Computed values

At the one-shot HSE06 on r2SCAN+rVV10 orbitals and geometries level, a freestanding (011)-oriented Hf₀.₅Zr₀.₅O₂ thin film 8 cation layers thick, cut from the ferroelectric orthorhombic Pca2_1 phase (polar axis c, Hf and Zr in alternate planes, 1×2 cell, with 3 × (F⁻ added on the positive face and O replaced by F on the negative face) per 75 Å² cell) (remark: not checked against measurements; the bare film is only metastable; it may have no barrier to the lower form; only metastable) shows an ionisation energy minus that of the adsorbate-free film (taken from the bulk valence band edge, mean of both sides) of 0.90 eV.

According to HSE06 on r2SCAN+rVV10 geometries, a freestanding (011)-oriented ZrO₂ thin film 8 cation layers thick, cut from the ferroelectric orthorhombic Pca2_1 phase (polar axis c, with 3 × (O replaced by NH) on each face per 38 Å² cell) (remark: not checked against measurements; the bare film is only metastable; sensitive to the arrangement of H) has an ionisation energy minus that of the adsorbate-free film (taken from the bulk valence band edge, mean of both sides) of -0.95 eV.

At the HSE06 on r2SCAN+rVV10 geometries level, a freestanding (010)-oriented HfO₂ thin film 4 cation layers thick, cut from the ferroelectric orthorhombic Pca2_1 phase (polar axis c, with 2 H2O taken up on each face per 26 Å² cell) (remark: not checked against measurements; the bare film is only metastable; sensitive to the arrangement of H) shows an ionisation energy minus that of the adsorbate-free film (taken from the bulk valence band edge, mean of both sides) of -0.55 eV.